- Al₄NiCo₅Ta₂ [I4/mmm]: DFT (r2SCAN) V/N 12.2 A^3/atom
- GaAg₂PdY₄ [R3̄m], In(Ga), 1 of 4 replaced: hybrid DFT (HSE06) DOS within ~0.4 eV of E_F 0.526 states/eV per atom
- NiPd₃Si₄ [Pm]: DFT (r2SCAN) average distance from Si to its 6 nearest neighbors 2.475 Å
- GaNiZr(101̄0) surface [P6̄2m], film thickness 17.7 Å: DFT (r2SCAN) work function 3.81 eV
- SrRhAs [P63/mmc]: AM05 DOS within ~0.4 eV of E_F 0.776 states/eV per atom
- Ni6In2SnSb [P-6m2], (11-20) surface, 6.2 Å film: DFT (r2SCAN) DOS within ~0.2 eV of E_F 0.671 states/eV per atom
- PdRbF₆, (112̄0) slab, ~8 Å thick, indexed on the ordered crystal's axes, outermost F replaced by Br: DFT (PBEsol) ⟨d_NN⟩ 2.143 Å, separation of the outermost nuclei along the surface normal 8.228 Å, substituent–host NN distance in the slab 2.386 Å
- fluorite-type Sn₂Pt [Fm3̄m], Nb(Pt), 1 of 8 replaced: DFT (r2SCAN) lattice constant a 6.500 Å, average distance from the impurity site to the 8 nearest atoms 2.835 Å, ΔV/V (per-atom volumes) 0.901 %